DFT results

r2SCAN gives the (0001) surface plane of Na6PdSn2 in R-3m an electron work function of 2.66 eV.
r2SCAN gives the (111) surface plane of ZrCrSi in Pnma an electron work function of 3.67 eV.
r2SCAN predicts that the (101) surface plane of Sc4Ir3Zn in I4/mmm has an electron work function of 3.66 eV.
r2SCAN+rVV10 gives the (100) surface plane of rock-salt PaAs an electron work function of 3.25 eV.
r2SCAN gives the (112) surface of ScPt5Ge in P4/mmm an electron work function of 5.09 eV.
r2SCAN+rVV10 gives the (110) surface plane of Nd2Bi in I4/mmm an electron work function of 3.26 eV.
r2SCAN gives the (118) surface plane of GdNiGa3Ge in I4/mmm an electron work function of 3.89 eV.
r2SCAN+rVV10 gives the (001) surface plane of Ca2Cu in Pnma an electron work function of 2.95 eV.
r2SCAN predicts that the (101) surface plane of PdZn4 in I4/m has an electron work function of 4.29 eV.
r2SCAN gives the (10-11) surface plane of SrIn3 in P6_3/mmc an electron work function of 3.70 eV.
r2SCAN gives the (0001) surface plane of La3Pt2 in R-3 an electron work function of 2.91 eV.
r2SCAN gives the (101) surface plane of CaAu3Sn2 in C2/m an electron work function of 4.37 eV.
r2SCAN predicts that the (112) surface plane of Ta4NbGe3 in I4/mcm has an electron work function of 3.90 eV.
r2SCAN predicts that the (332) surface plane of Mg4PtCu in I422 has an electron work function of 3.80 eV.
r2SCAN gives the (311) surface plane of CaHfIr2 in Fm-3m an electron work function of 2.86 eV.
r2SCAN predicts that the (10-10) surface plane of Zr2Ge in P-62m has an electron work function of 3.65 eV.
r2SCAN predicts that the (010) surface of La3Pt2Zn3 in Cmcm has an electron work function of 3.07 eV.
r2SCAN gives the (11-2) surface plane of Mn5Si in C2/m an electron work function of 4.33 eV.
r2SCAN gives the (001) surface of TiVN in P4/nmm an electron work function of 3.28 eV.
r2SCAN+rVV10 gives the (013) surface plane of Zr3BeP2 in Pnma an electron work function of 3.89 eV.
r2SCAN gives the (100) surface of HT-TiPtGe in Pnma an electron work function of 3.65 eV.
PBEsol gives the (11-24) surface plane of Sc4TlAl in P-6m2 an electron work function of 3.74 eV.
PBEsol predicts that the (011) surface plane of TiV2C2 in Immm has an electron work function of 3.50 eV.
r2SCAN gives the (103) surface plane of Ti2MoZn in P4/mmm an electron work function of 4.17 eV.
r2SCAN predicts that the (001) surface plane of ordered Mg0.5Zn0.5 in Pmma has an electron work function of 3.67 eV.
r2SCAN predicts that the (112) surface plane of Sr3Pd4As4 in Pmmm has an electron work function of 3.69 eV.
r2SCAN gives the (211) surface plane of Cu3Au-type Pt3Cd an electron work function of 4.96 eV.
r2SCAN+rVV10 gives the (112) surface plane of CaZn2Si2 in I4/mmm an electron work function of 4.27 eV.
r2SCAN gives the (105) surface plane of Pd3Pt2 in I4/mmm an electron work function of 5.38 eV.
r2SCAN predicts that the (112) surface of ThAu2Al2 in P4/nmm has an electron work function of 3.98 eV.
r2SCAN gives the (110) surface of La2IrCu3 in Fmmm an electron work function of 3.20 eV.
r2SCAN predicts that the (11-22) surface plane of Lu5Ge3 in P6_3/mcm has an electron work function of 3.48 eV.